Computed values

1. AuSbI4 in C2/m: DFT (r2SCAN) density ρ 5.49 g/cm³, ΔE vs. competing phases 33 meV atom⁻¹, energy of cohesion 2.09 eV atom⁻¹
2. HgSrS2 in #166: DFT (r2SCAN) V/N 33.9 Å^3/atom
3. HgZr(AsO4)2 in C2/m: DFT (r2SCAN) density ρ 4.98 g/cm³, ΔE vs. competing phases -2 meV atom⁻¹, energy of cohesion 4.69 eV atom⁻¹
4. B2 TlY: PBEsol, Reuss's bound at 300 K Reuss lower bound on the bulk modulus at T = 300 K from GGA-PBEsol 58.8 GPa
5. LiBr3·2H2O in P2/m: r²SCAN+rVV10 (remark: without LO-TO splitting) ω_max(Γ) 3700 cm-1
6. GeBr2 in #166: r²SCAN+D4 electron effective mass m* 0.42 mₑ
7. Ni2LuCaGe4 in #38: DFT (r2SCAN) formation enthalpy -0.60 eV atom⁻¹
8. AlZnYC2 in #156: DFT (r2SCAN) clamped-ion permittivity ε∞ computed with the r2SCAN functional 11.79